Calculations on ZnVO3 (Cmcm, orthorhombic) with DFT-HSE06 yield a calculated energy band gap of 3.9 eV.
Calculations on a neutral vacant molybdenum site (Va(Mo)) (next to 3 S and 3 Se) in Mo2SSe2Te (Pmn21, orthorhombic) (cell size N_atoms = 24) with r²SCAN+rVV10 yield a calculated E_gap (HOMO-LUMO) of 0.025 eV.